First-principles data

Calculations on Co1 Ni1 Pt2 Si2 in R3m, rhombohedral with r²SCAN (remark: without LO-TO splitting) yield an ω_max(Γ) of 394 cm⁻¹.